First-principles data

Q: What does DFT-r2SCAN give for V4GaAsN2 (P-6m2) (remark: metallic, and in good metals electrons carry most of the heat)?
A: The Pugh's ratio B/G is 1.58, the longitudinal wave speed c_L is 6.53 km/s, the shear-wave speed c_s is 3.83 km/s, the average sound velocity is 4.24 km/s, the Θ_D is 554 K and the κ_ph,min is 1.5 W/m-K.

Q: What does DFT-r2SCAN give for TaNi9Si2 (P4/mmm)?
A: The elastic constant C11 is 356 GPa, the elastic constant C12 is 174 GPa, the elastic constant C13 is 190 GPa, the elastic constant C33 is 332 GPa, the elastic constant C44 is 143 GPa and the elastic constant C66 is 128 GPa.

Task: estimate the r2SCAN+rVV10 result for SiSe2 (P2_1/c).
Answer: in-plane m_e* 1.4 m0, conduction-band density-of-states effective mass 2.1 m0, conduction-band effective DOS at 300 K 7.8e+19 cm^-3, spacing of the two lowest CBs 0.00 eV, hole eff. mass 4.4 m0 and intralayer hole effective mass 3.9 m0

Q: What does DFT-r2SCAN give for Zn2InSiAs4 (I-42m)?
A: The cell volume per atom is 23.2 Å³/atom.